Within PBEsol ΔSCF on r2SCAN+rVV10 geometries, a C atom (in C13H17HfO4; bonded to H, 2 C and Hf; C-C 1.41 to 1.42 Å, C-Hf 2.53 Å; one of 4 alike) of the adsorbed product of the step O-Hf(MeCp)2(OMe)* + O3 → O-Hf(MeCp)(OMe)(MeCpO3)* (earlier: Hf(MeCp)2Me(OMe) binds at O-H and loses Me as CH4) on low-cristobalite SiO2 (101) facet terminated by single silanols at 4.9/nm² (adsorbate coverage of 0.61 per nm²) (remark: not checked against measurements; the product may have lower forms) is found to have a core-level C 1s binding-energy shift (relative to C bonded to H, 2 C and Hf in gaseous Hf(MeCp)2Me(OMe), 1.42, 1.42 and 2.50 Å from its heavy neighbours) of 0.48 eV.